{"formula": "N₂_ads on iridium (111)", "xc": "r2SCAN+rVV10//rev-vdW-DF2", "remark": "the same calculation in rev-vdW-DF2 missed its lab check", "adsorption energy (negative if bound) [eV]": -0.77, "formation energy (against NH3(g) and H2(g)) [eV]": 1.22}
{"formula": "AlCl₃ adsorbed on hydroxylated α-Al₂O₃(11̄02), with 4.1 terminal OH and 4.1 bridging OH per nm²", "case": "adsorbed as the whole molecule, 0.82 per square nanometre", "xc": "rev-vdW-DF2//r2SCAN+rVV10", "remark": "not checked against measurements; partly dissociated, with a bond stretched by over 18%; counts from the monomer, though the vapour can be largely dimers; a bond of the surface opens", "adsorption energy (negative if bound) [eV]": -2.99}
{"formula": "Si₂Cl₆ on a β-Si₃N₄(0001) substrate with OH and NH areal densities of 6.0 and 6.0 nm⁻², respectively", "case": "adsorbed as the whole molecule, 0.67 per square nanometre", "xc": "ωB97M-V//r2SCAN+rVV10", "remark": "not checked against measurements; partly dissociated, with a bond stretched by over 18%; the surface is metastable, as it has a lower form; a bond of the surface opens", "adsorption energy (negative if bound) [eV]": -1.05}
{"formula": "H₂ adsorbed on Cl-terminated Si(100)-(2×1) with one Cl per dimer atom", "case": "adsorbed as the whole molecule, 0.85 per square nanometre", "xc": "RPBE-D3//r2SCAN+rVV10", "remark": "not checked against measurements", "adsorption energy (negative if bound) [eV]": -0.06}
{"formula": "HfCl₄ adsorbed on an α-cristobalite SiO₂(101) slab carrying 4.9 Si-H per nm²", "case": "adsorbed as the whole molecule, 0.61 per square nanometre", "xc": "HSE06-D3//r2SCAN+rVV10", "remark": "not checked against measurements", "adsorption energy (negative if bound) [eV]": -0.55}
{"formula": "TaF₅ adsorbate on the clean (110) surface of molybdenum", "case": "adsorbed as the whole molecule, 0.89 per square nanometre", "xc": "r2SCAN+rVV10", "remark": "this method missed its lab check; partly dissociated, with a bond stretched by over 18%; counts from the monomer, though the vapour can be largely dimers", "adsorption energy (negative if bound) [eV]": -2.21}
{"formula": "acetic acid adsorbed on aminated monoclinic HfO2(001), with 3.8 bridging NH2 and 3.8 bridging OH per nm²", "case": "adsorbed as the whole molecule, 0.95 per square nanometre", "xc": "ωB97M-V//r2SCAN+rVV10", "remark": "not checked against measurements; the surface is metastable, as it has a lower form; at best metastable, as a reacted form is lower in r2SCAN+rVV10; a bond of the surface opens", "adsorption energy (negative if bound) [eV]": -1.26}
{"formula": "atomic I adsorbed on Si-terminated PtSi(011) (axes b < a < c) precovered with 6.3 Cl per nm²", "case": "A = 1.58 nm²", "xc": "optB88-vdW//rev-vdW-DF2", "remark": "the same calculation in rev-vdW-DF2 missed its lab check on clean surfaces; the surface itself rearranges", "adsorption energy (negative if bound) [eV]": -1.68, "change in adsorption energy from the clean surface (positive if weaker) [eV]": 1.04}
{"formula": "2,4-dimethyl-1,3-pentadiene adsorbed on bare Cu(111)", "case": "adsorbed as the whole molecule, 1.14 per square nanometre", "xc": "r2SCAN+rVV10", "remark": "this method missed its lab check", "adsorption energy (negative if bound) [eV]": -1.11}
{"formula": "MoCl5 adsorbed on bare NiAl(110)", "case": "coverage 1.08 per nm², intact", "xc": "rev-vdW-DF2", "remark": "the same calculation in r2SCAN+rVV10 missed its lab check", "adsorption energy (negative if bound) [eV]": -3.15}
{"formula": "Ru(dmbd)(CO)3 adsorbed on Ru(0001) precovered with 7.5 O per nm²", "case": "1.59 nm² cell, dmbd: 2,3-dimethylbutadiene", "xc": "rev-vdW-DF2", "remark": "this method missed its lab check on clean surfaces; an adsorbed state may be short-lived", "adsorption energy (negative if bound) [eV]": -2.45}
{"formula": "Al(NMe2)3 adsorbed on bare Ge(100), with buckled dimers (p(2×2))", "case": "adsorbed as the whole molecule, 0.78 per square nanometre", "xc": "r2SCAN+rVV10", "remark": "this method missed its lab check; counts from the monomer, though the vapour can be largely dimers", "adsorption energy (negative if bound) [eV]": -2.78}